Computed values

We ran r2SCAN with HSE06 band edges on interstitial H in Ba2CaTeO6 [Fm-3m] and found that its (+/−) CTL above the VBM is 3.95 eV and its (+/−) CTL below the CBM is 1.27 eV.

When InZr3C(011) [Cmcm, orthorhombic] (outermost layer Zr, subsurface Zr and Zr) is calculated with DFT-r2SCAN, the outward displacement of the outermost Zr atoms relative to the slab centre is -0.24 angstrom.

When hole self-trapping in ordered Hf0.5Zr0.5O2 [P-4m2, tetragonal] is calculated with DFT-r2SCAN, the polaron stabilization energy is 0.71 eV, the level position above the VBM is 2.46 eV and the structural distortion energy ΔE_dist is 1.75 eV.

When Bi2Pt4Ti3Sb2(001) [I-42m, tetragonal] (outermost layer half a plane of TiBi2, subsurface 2 Pt, from the bulk band edges) is calculated with DFT-HSE06, the electron affinity (EA) is 3.5 eV.